Calculated properties

| Formula | Symmetry | System | Method | Remark | Energy of substitution [eV] |
|---|---|---|---|---|---|
| Rh₃Cr | Pm3̄m, no. 221 | substitutional Ni impurity at the Cr site, substituted fraction x = 1/8 | SevenNet-0 (machine-learned potential) | - | 0.8 |
| InPtRh₂ | I4/mmm, no. 139 | substitutional Ag impurity at the In site, substituted fraction x = 1/8 | r²SCAN+rVV10+SOC | doubtful: it includes the strain energy of another functional's geometry | 1.7 |
| MnTiO₄ | P2₁/c, no. 14 | substitutional S impurity at the O site (next to 1 Mn and 2 Ti), substituted fraction x = 1/24 | r²SCAN+rVV10 | - | 4.7 |
| Pd3Ge4 | R-3m | Cd substituting for Pd (next to 7 Ge and 1 Pd), 1 in 12 | BEEF-vdW | doubtful: it includes the strain energy of another functional's geometry | 1.5 |
| Sn₂InAu₄ | Pbam, no. 55 | substitutional Ag impurity at the Au site (next to 2 Au, 2 In and 3 Sn), substituted fraction x = 1/16 | r2SCAN | - | 0.5 |
| α-Bi₂Se₃ | - | substitutional Sb impurity at the Se site (3-fold site), substituted fraction x = 1/21 | rVV10 | - | 1.2 |
| ordered Ga₀.₇₅Al₀.₂₅P₀.₂₅As₀.₇₅ | Pmm2, no. 25 | substitutional Hg impurity at the Al site, substituted fraction x = 1/4 | PET-MAD-S 1.6 (machine-learned potential) | - | 1.8 |
| Ir₅Ge₇ | I4mm, no. 107 | substitutional Ru impurity at the Ir site (5-fold site), substituted fraction x = 1/15 | LDA | doubtful: it includes the strain energy of another functional's geometry | 0.3 |